Simulation summary

amorphous In-Zn oxide (In:Zn = 1:2), In atom (neighbours O at 2.06, 2.11, 2.14, 2.17 and 2.20 Å; nearest metal Zn at 2.99 Å; 2.36 Å from the defect) at an O vacancy (charge +2; the missing O was bonded to 3 In and 2 Zn; nearest metals Zn at 2.2 Å, In at 2.4 Å, In at 2.4 Å, Zn at 2.4 Å and In at 2.6 Å) | LAK ΔSCF on r²SCAN geometries (remark: not checked against measurements; a learned potential made the glass; without the cell's charged background, about 0.2 eV higher per unit of positive charge) | In 3d chemical shift in binding energy, referenced to the average of all In sites in the defect-free film: 0.23 eV